DFT results

Calculations on ZrO2 (polar orthorhombic, Pca2_1) co-doped with Y on 6.25% and Sc on 6.25% of cation sites, with charge-compensating vacancies on 3.12% of the O sublattice (0 GPa, Zr28Y2Sc2O62 quasirandom supercell, single configuration, single domain, 1-axis on the long axis, 3-axis on the polarization vector as defined from cubic fluorite) with PBEsol (remark: not checked against measurements; a more distorted form of the stress-free polar phase is lower) yield an elastic stiffness constant C44 of 67 GPa, an elastic stiffness constant C55 of 63 GPa and an elastic stiffness constant C66 of 92 GPa.
Calculations on Pt(CH3)(CO)2 dissociation into Pt(CH3)(CO) and CO on the Si-terminated (011) surface of PtSi (lattice axes b < a < c) with harmonic transition-state theory on rev-vdW-DF2 (remark: this method missed its lab check on barriers; a pose with a barely broken bond is lower) yield a lg(k_rev/s⁻¹) at 300 °C, site-normalised, unit coverages of 9.3.